Simulation summary

* AgAlSe2 (P-4m2): PBEsol elastic constant C44 22.41 GPa, Poisson's ratio (Hill average) 0.369, longitudinal speed of sound in a polycrystal 4.130 km/s, transverse speed of sound in a polycrystal 1.880 km/s, elastic Debye temperature 218.4 K
* Ta3Mo3CN5 (P2): PET-OMAD-S (machine-learned potential) shear modulus (Hill average) 187.0 GPa, Young's modulus (Hill average) 472.2 GPa, highest zone-centre vibration of the computed cell 663.9 cm⁻¹, energy of mixing from TaMoN2 and TaMoC2 in the Pmm2 structure -34.27 meV/atom, Poisson's ratio (Hill average) 0.262, longitudinal speed of sound in a polycrystal 6.887 km/s
* Sc2SbTe (P6_3/mmc), (11-20)-oriented surface, t_film = 8.2 Å: HSE12s calculated band gap 0.00 eV
* MoO3 (P1), neutral V_{O} (site 3 of 12), supercell of 32 atoms, under molybdenum-rich conditions: LAK (remark: doubtful: it includes the strain energy of another functional's geometry) formation energy 0.96 eV
* In7NP3As3 (Imm2): HSE06 calculated widest gap near the Fermi level 0.512 eV, calculated gap between filled and empty levels 0.512 eV
* CdAs2 (I4_122), Pt_{Cd}, 1 out of 8: DD-RSH-CAM calculated widest gap near the Fermi level 0.682 eV, calculated gap between filled and empty levels 0.682 eV; vs lab value: undoped CdAs2 (I4122): band gap = 1.0 eV (298 K)
* ordered SrPd2P0.5As1.5 (P-4m2), Si_{As} (5-fold site), 1 out of 12: vdW-DF2 density of states within about 0.4 eV of the Fermi level 0.535 states/eV per atom
* TaSn (P2_13): HSE03 calculated band gap 0.00 eV
* MoIrSi (Pnma), As_{Si}, 1 out of 8: optB86b-vdW density of states within about 0.4 eV of the Fermi level 0.697 states/eV per atom
* HfPdGa2 (Pnma), (100)-oriented surface, t_film = 6.5 Å: r2SCAN work function 4.41 eV
* Ca2ScBiO6 (P21/c): PBEsol elastic Debye temperature 522.6 K
* SrMnPdAs2 (I-4m2): HSE06 net magnetic moment 0.81 μB/atom